We ran ωB97M-V//ωB97X-D3(BJ) on the gas-phase dissociation FeCp(SiH3)(CO)⁺ (rearranged) → FeCp(SiH3)⁺ (rearranged) + CO (remark: not checked against measurements; a ground state's spin is unsure) and found that its energy of dissociation at 0 K is 1.16 eV.